* H2 Mn1 O2, neutral oxygen vacancy defect (Vac_O) in a sheet, supercell of 35 atoms: HSE06 (remark: not the ground state) computed max. energy gap near E_F 1.748 eV, computed highest occupied to lowest unoccupied eigenvalue gap 1.748 eV, net spin magnetisation per cell 35 μ_B, maximum local spin moment 4.598 μ_B
* Fe2 Ni1 Ru1(110) slab (space group P4/mmm), 4.2 Å thick layer: PBE magnetization M 1.88 μ_B/atom
* Al4 Ga1 P5(100) slab (space group I-4), 4.4 Å thick layer: PBEsol (remark: doubtful: it includes the strain energy of another functional's geometry) E_surf 1.27 J m-2
* In4TeSeS2 (space group Cm), sheet, 1 layer: LDA electron band mass 0.20 m₀
* Hf1 O4 Sn1 (space group Pmma): r²SCAN lattice constant a 3.997 Å, unit-cell edge length b 6.457 Å, lattice constant c 9.448 Å
* Cs4 I12 Pb1 Sn3 (space group I4/m): AM05 computed band gap 0.84 eV
* Cr1 Te1(001) slab (space group Fm-3m), 17.2 Å thick layer: r2SCAN+rVV10 electronic DOS in a window of about ±0.2 eV centered on the Fermi energy 0.398 states/eV per atom, spin polarization near the Fermi level 100 %, maximum local spin moment 4.020 μ_B
* Cd3 Se1 Te2(100) slab (space group I-4m2), 6.7 Å thick layer: PBEsol E_surf 0.31 J m-2
* zincblende CdSe(110) slab, 6.6 Å thick layer: PBE conduction band minimum below the vacuum level 4.19 eV; vs measured: CdSe (P63mc): electron affinity 4.95 eV (approximate value)
* Pb5 Se4 Te1 (space group C2/m): PBEsol minimum nearest-neighbour distance 3.031 Å
* Hf2NiPtGe2 (space group P-4m2): PBEsol electron band mass 0.58 m₀
* NbO (space group Pm-3m): r²SCAN electronic DOS in a window of about ±0.4 eV centered on the Fermi energy 0.370 states/eV per atom